First-principles data

At the DFT (r2SCAN) level, the (110) surface of TiW4 in I4/m (5.0 Å film) shows a surface energy of 4.00 J/m2.